DFT results

Calculations on monoclinic Y₂OBr₂ (C2/m) with rVV10 yield a lowest q = 0 optical phonon frequency ν_opt (minus sign if imaginary) of 63.03 1/cm.